Calculated properties

KTlAg2Br6 in R3 / r2SCAN+rVV10 / average volume per atom 30 Å3/atom
monoclinic RbLiTiSe3 in C2/c, no. 15 / r2SCAN+rVV10 shifted to the HSE06 gap / refractive index n (λ → ∞) 2.57 / ion-clamped dielectric constant 6.62 / optical constant n at 589 nm 2.97 / birefringence in the long-wavelength limit 0.321 / refractive-index anisotropy at 589 nm 1.198 / direct absorption edge (α = 1 μm⁻¹) 1.60 eV
monoclinic TlMn2InCl6 in C2/c, no. 15 / r2SCAN+U+rVV10 / Mn spin moment magnitude (with SOC) 4.31 μB
Y3FeAlS7 in P63 / r2SCAN / shear modulus G 34.2 GPa / E 87.6 GPa / Poisson ratio 0.28 / ρ 3.87 g/cc / bulk modulus −V(∂P/∂V) 66.1 GPa / universal anisotropy factor A_U 0.02
monoclinic Cs2GeO3 (cesium metagermanate) in P21/c, no. 14 / r2SCAN + SOC / spin splitting ΔE_VB 0.00 meV / valence-band spin-splitting constant 0.00 eV Å / spin-splitting energy ΔE (CB) 0.00 meV / spin-splitting coefficient α for conduction electrons 0.00 eV Å
Ca2Ag3Zn4In in P-4m2 / r2SCAN / Ag 4d orbital occupancy per atom 9.9 / normalized first moment of the occupied Ag 4d projected density of states about E_F -5.25 eV / Zn 3d orbital occupancy per atom 10 / normalized first moment of the occupied Zn 3d projected density of states about E_F -7.53 eV / In 5s orbital occupancy per atom 1.6 / normalized first moment of the occupied In 5s projected density of states about E_F -5.61 eV
TlAl2Br8 in C2/m / r2SCAN+rVV10 / average volume per atom 33 Å3/atom
hexagonal Y2InN in P63/mmc, no. 194 / r2SCAN / real part ε_1 of the complex permittivity for 633 nm light 2.3 / ε_2 at 633 nm 12
tetragonal La4Te7 in P-42m, no. 111 / r2SCAN+rVV10 / density of states at the Fermi level with spin-orbit coupling 0.15 per eV per atom
monoclinic PrMn7O12 / r2SCAN+U / free-carrier plasma energy without interband screening 2.25 eV / minimum principal-axis bare plasma energy ħω_p,min 1.91 eV / solar-weighted absorptance of an optically thick sample 70 % / daylight transmission at 10 nm thickness 81 % / average interband ε₂ between 800 and 2500 nm 10
rhombohedral Ca2SI2 in R-3m, no. 166 / r2SCAN + SOC / r2SCAN band gap with spin-orbit coupling 2.79 eV
monoclinic NaBa3MoO6 in C2/c, no. 15 / HSE06 / calculated band gap 1.5 eV
Li2O in Pnma / r2SCAN / O 2p orbital occupancy per atom 5.5 / occupied O 2p band center relative to the valence band maximum -1.40 eV
orthorhombic CsRbAgF4 in Cmcm, no. 63 / r2SCAN / F 2p orbital occupancy per atom 5.7 / normalized first moment of the occupied F 2p projected density of states about E_F -3.37 eV
monoclinic KCN4HO5 in Cc, no. 9 / r2SCAN / K_0 18 GPa
CsAg2LaCl6 in C2/c / r2SCAN+rVV10 / formation energy per atom -1.8 eV per atom